Simulation summary

Within LDA, the (010) surface of MgZnO2 [Cm] (5.0 Å film) is found to have a valence band maximum below the vacuum level of 5.92 eV.

the manganese(II) selenite(100) surface [Pnma] (9.0 Å thick) was studied in LDA (remark: not the ground state), where its valence band maximum below the vacuum level equals 5.50 eV.

Within PBEsol, the cinnabar cadmium(II) telluride(10$\bar{1}$0) surface [P3$_1$21] (5.2 Å thick) is found to have a valence band maximum below the vacuum level of 5.37 eV. Experiment gives CdTe (F-43m) an ionisation energy of 5.8 eV.

the ordered Sn$_{0.5}$Si$_{0.5}$O$_2$(010) surface [Cmmm] (16.1 Å thick) was studied in LAK, where its valence band maximum below the vacuum level equals 7.43 eV.

the ZrSiC$_2$(11$\bar{2}$0) surface [P6$_3$mc] (6.7 Å thick) was studied in PBEsol, where its valence band maximum below the vacuum level equals 3.65 eV.

the wurtzite gallium(III) phosphide(11$\bar{2}$0) surface [P6$_3$mc] (9.7 Å thick) was studied in PBE, where its valence band maximum below the vacuum level equals 5.47 eV. In experiments on GaP (F-43m), the ionisation energy is 6.01 eV.

Within HSE06@PBE, the NaRbHI(110) surface [P4mm] (6.1 Å thick) is found to have a valence band maximum below the vacuum level of 5.32 eV.

Within RPBE+D3, the (001) surface of GeSi2N4 [P21/m] (13.6 Å film) is found to have a valence band maximum below the vacuum level of 5.75 eV.

Within PBE, the (010) surface of AlNbO4 [Cmmm] (9.7 Å film) is found to have a valence band maximum below the vacuum level of 6.98 eV.

Within HSE06+D3(BJ), the (010) surface of SrCaH4 [Pmc21] (6.9 Å film) is found to have a valence band maximum below the vacuum level of 4.65 eV.

Within PBE+D3(BJ), a 2D sheet of ordered W$_{0.5}$Mo$_{0.5}$S$_2$ [Pm] (1-layer) is found to have a valence band maximum below the vacuum level of 5.78 eV.

Within HSE06@PBE, the CuPt-ordered Ga$_{0.5}$Al$_{0.5}$As(11$\bar{2}$0) surface (4.0 Å thick) is found to have a valence band maximum below the vacuum level of 5.82 eV.

Within PBE, the (11-20) surface of Cd3SeTe2 [P3m1] (4.5 Å film) is found to have a valence band maximum below the vacuum level of 5.36 eV.

A 2D sheet of ordered ScSb$_3$Se$_{0.5}$S$_{0.5}$Te$_5$ was studied in r2SCAN (remark: doubtful), where its valence band maximum below the vacuum level equals 4.86 eV.

the germanium(110) surface (film thickness: 16.1 Å, termination: H) was studied in BLYP, where its valence band maximum below the vacuum level equals 4.12 eV.

Within r2SCAN, the ordered In$_{0.5}$Ga$_{0.5}$Sb$_{0.5}$As$_{0.5}$(11$\bar{2}$0) surface [R3m] (8.8 Å thick) is found to have a valence band maximum below the vacuum level of 4.95 eV.

Within PBE+D3(BJ), a sheet of HfSSe [P2/m] (1 layer) is found to have a valence band maximum below the vacuum level of 5.72 eV.

the ordered In$_{0.5}$Ga$_{0.5}$Sb(11$\bar{2}$0) surface [P3m1] (8.9 Å thick) was studied in r2SCAN, where its valence band maximum below the vacuum level equals 4.96 eV.

A 2D sheet of PtSSe [P3m1] (number of layers: 3) was studied in PBEsol (remark: doubtful), where its valence band maximum below the vacuum level equals 4.52 eV.

Within HSE06, the c-boron monophosphide(110) surface (9.6 Å thick) is found to have a valence band maximum below the vacuum level of 6.05 eV.

Within PBE, the (100) surface of Ga2NP [Pmn21] (3.5 Å film) is found to have a valence band maximum below the vacuum level of 5.44 eV.

Within LDA, the Ga$_3$PAs$_2$(010) surface [Imm2] (17.8 Å thick) is found to have a valence band maximum below the vacuum level of 5.00 eV.

Within PBE, a 2D sheet of 4H-tin(IV) sulfide [P6$_3$mc] (number of layers: 3) (remark: doubtful) is found to have a valence band maximum below the vacuum level of 6.90 eV. As measured, SnS2 (P-3m1) has an ionisation energy of 6.44 eV (single crystal, 300 K, slight surface contamination, possible band bending, XPS).

Within AM05, the KCsSe(110) surface [F$\bar{4}$3m] (8.5 Å thick) is found to have a valence band maximum below the vacuum level of 3.29 eV.